First-principles data

rev-vdW-DF2 run on IrCl(CO)3 on Al/Ir-terminated IrAl(110) with 5.9 preadsorbed Cl atoms/nm², 1.02 nm² surface supercell (remark: the layer rearranges into a higher form than its reference, and a lower one may exist; an adsorbed state may be short-lived) finished: minimum adsorbate–surface Ir–Al distance = 2.52 Å, minimum Ir-Ir bond length between adsorbate and surface = 2.87 Å, minimum adsorbate–surface C–Ir distance = 2.04 Å, minimum adsorbate–surface Cl–Ir distance = 2.54 Å, minimum adsorbate–surface Cl–Al distance = 2.58 Å, longest iridium-carbon bond length in the adsorbate = 2.02 Å